Calculated properties

When MnCo2Al (Fm-3m) (-0.8% biaxial strain in the (001) plane) is calculated with r2SCAN-L, the electronic DOS in a window of about ±0.2 eV centered on the Fermi energy is 0.519 states/eV per atom, the average band velocity magnitude at E_F is 1.746 10⁵ m/s, the spin polarization ratio near the Fermi energy is 71.91 %, the maximum atom-resolved spin moment is 2.727 μ_B, the E(ε) − E(0) is 2.289 meV atom⁻¹ and the average of the two in-plane principal stresses (tension taken as positive) is -2.005 GPa.